Computed values

RPBE//PBE0-D3(BJ) predicts that the gas-phase reaction SiBr(CH3)3 → Si(CH3)3 + Br (remark: not checked against measurements) has a 298 K enthalpy of reaction of 375.6 kJ/mol.
RPBE predicts that Si at the Σ5 (001) twist grain boundary in fcc Rh (A = 0.72 nm² per solute) (remark: only its sign in r2SCAN was checked against measurements) has a ΔW_sep per solute atom (Rice-Wang), solute at the most stable site of either fracture surface, negative for embrittlement of -0.06 eV.
rev-vdW-DF2 gives monolayer WS2 with an adsorbed Mo_3 cluster (non-reacted adsorption configuration) (remark: the same calculation in r2SCAN+rVV10 missed its lab check; the flat form isn't level) an energy of the heaped or upright form less the flat-lying form of -0.04 eV.
r2SCAN-D4/SMD//B3LYP-D4 predicts that Si-C cleavage by HF2⁻(aq) in Si(OH)3-CH2SiH3 (cluster model for SiC or SiCO) (microsolvated by 4 extra waters, 1 mol/L etchant, associative route) (remark: this method missed its lab check) has a Gibbs free energy barrier at 25 °C (largest rise from the reactants or any preceding minimum) of 131.3 kJ/mol and a log10 of the pseudo-first-order Eyring rate constant per bond in s⁻¹ at 25 °C and 1 mol/L etchant of -10.2.
transition-state theory on HSE06-D3(BJ)//r2SCAN+rVV10 gives the reaction O-H* + HfCp(OMe)3 → O-Hf(C5H5)(OMe)2* + MeOH (HfCp(OMe)3 = (cyclopentadienyl)trimethoxohafnium) on non-crystalline SiO2 with 4.1 surface OH groups per square nanometer (at a gas pressure of 10 Pa, in a 1.45 nm² simulation cell) (remark: r2SCAN+rVV10 missed its lab check on sticking probabilities; one patch of a glass that a learned potential made; the slab has a lower form) a lg(r_net / s⁻¹) per site, competing pathways excluded, T = 150 °C of 4.1, a lg(r_net / s⁻¹) per site, competing pathways excluded, T = 250 °C of 4.1, a lg(r_net / s⁻¹) per site, competing pathways excluded, T = 350 °C of 3.7 and a lg(r_net / s⁻¹) per site, competing pathways excluded, T = 450 °C of 2.6.
PBE0-D3(BJ)/SMD//B3LYP-D4 gives H3O⁺-promoted hydrolysis of the B-F bond of [BF3-F]⁻ in water (direct reaction in 1 M etchant without forming an adduct, 3 extra explicit solvent waters) (remark: this method missed its lab check) a G(reactant complex) − G(separated reactants) at 25 °C of 22.3 kJ/mol, a free energy of activation for B–O bond formation with B–F bond cleavage and 2 hydrogen transfers at 25 °C, measured from the isolated reactants of 126.3 kJ/mol and a ΔG_PC relative to isolated reactants (T = 25 °C) of 46.3 kJ/mol.
transition-state theory on r2SCAN+rVV10 gives the reaction C6H6N* + H2 → aniline + H* at a full inhibitor layer of aniline (bound by aniline → C6H6N* + ½ H2; 5.4 per nm²) on pristine Cu(111) (at a gas pressure of 10 Pa, in a 1.48 nm² simulation cell) (remark: this method missed its lab check on layers' densities and losses; a higher saddle may lie on the way) a log10(k_rev/s⁻¹) at 250 °C of 3.7 and a log10 of the fraction of impinging molecules that react at 250 °C of -8.4.
r2SCAN on HSE06 geometries gives a nearest-neighbor H_i–Si_N pair in β-Si3N4 (charge +1, spin 1/2, on the N site with 3 Si at a mean 1.74 Å, about Cs symmetry, nucleus: H with 1 Si at 1.47 Å, part of the defect, 1.47 Å from the atom with the most spin) (remark: this charge is never the stable one) a ¹H Fermi contact coupling of -14.9 MHz, a ¹H anisotropic hyperfine constant b (A∥ = a + 2b) of 3.76 MHz and a local spin population from Voronoi analysis of 0.001 electrons.
ωB97X-D3(BJ) gives gaseous InBr3(py)⁺ (doublet, cation of: tribromo(pyridine)indium) a maximum Hirshfeld N_α − N_β on one Br atom of 0.50 and a Hirshfeld spin population on the pyridine ligand of 0.00.
one-shot HSE06 on r2SCAN+rVV10 orbitals and geometries gives a free-standing (101) slab of polar orthorhombic (Pca21) HfO2 with 8 cation layers (polar axis along c, 4 H2O adsorbed on each surface and 1 H⁺ transferred from the positive to the negative surface per 36 Å² cell) (remark: not checked against measurements; some molecules are loosely bound and turn easily; sensitive to the arrangement of H; the k-mesh can miss a band edge) an electron affinity from the bulk CBM at the positive polar surface of 1.11 eV and an E_vac − E_CBM(bulk) at the negative polar face of -0.49 eV.
rev-vdW-DF2 predicts that Co_3 cluster on graphene (most favorable adsorption geometry found, cluster unreacted with the surface) (remark: the same calculation in r2SCAN+rVV10 missed its lab check) has an island binding energy per atom with respect to well-separated adatoms (> 0 if bound) of 1.24 eV, an energy cost of splitting off one atom as an isolated adatom of 1.96 eV, an excess energy per atom relative to the bulk metal of 2.77 eV and a per-atom atomization energy of the supported cluster, to free atoms and the bare surface of 2.40 eV.
DFT (LDA) predicts that polar orthorhombic HfO2 whose cation sites are 6.25% Y and 3.12% Ti, with 1.56% of the O sites vacant to compensate (stress-free, one Hf29Y2TiO63 SQS, monodomain, 1 = long axis, 3 = polarization direction with fluorite as the nonpolar reference) (remark: not checked against measurements) has an elastic modulus C44 of 86 GPa, an elastic modulus C55 of 88 GPa and an elastic modulus C66 of 126 GPa.
ωB97X-D3(BJ) gives gaseous Co(SiH3)(CO)3⁻ (doublet, anion of: tricarbonyl(silyl)cobalt) a Co–Si distance of 2.269 Å, a Co–C distance (center to ligand) of 1.766 Å, a C–Co–C angle of 120 deg and a C–Co–Si interatomic angle of 90 deg.
optB88-vdW//rev-vdW-DF2 predicts that AlH3Cl* dissociation to AlH3* + Cl* on the IrAl(110) surface exposing both Al and Ir (remark: this method puts whole depositions too far uphill; a bond is so stretched that an adsorbate may be little more than its pieces) has a reaction energy relative to isolated adsorbed species, without coadsorbate interactions of 0.49 eV.
rev-vdW-DF2 gives the reaction 5 Al(C2H5)3(g) + 4 Ti(CH3)Cl3(g) → TiAl(s) + 4 Al(C2H5)2(CH3)(g) + 3 TiCl4(g) + 7/2 C2H4(g) + 7/2 C2H6(g) (remark: this method missed its lab check, putting depositions too far uphill) a reaction energy from total electronic energies of -0.38 eV, a reaction free energy at 200 °C with each gas at 1 bar of -3.49 eV, a reaction free energy at 300 °C with each gas at 1 bar of -4.11 eV and a reaction free energy at 400 °C with each gas at 1 bar of -4.71 eV.
one-shot HSE06 on r2SCAN+rVV10 orbitals and geometries gives a free-standing (101) film of 8 cation layers cut from polar orthorhombic (Pca21) ZrO2 (polar axis c, at +1.5% biaxial strain, with 1 × (OH⁻ added on the positive face and H⁺ added on the negative face) per 38 Å² cell) (remark: not checked against measurements; sensitive to the arrangement of H; the k-mesh can miss a band edge) an ionization energy at the positive polar face of 7.70 eV, an ionization potential of the negatively polarized surface of 6.25 eV, an electron affinity of the positive polar surface of 3.02 eV, an electron affinity χ of the negatively poled surface of 1.58 eV and a calculated band-gap energy (counting any surface states) of 4.68 eV.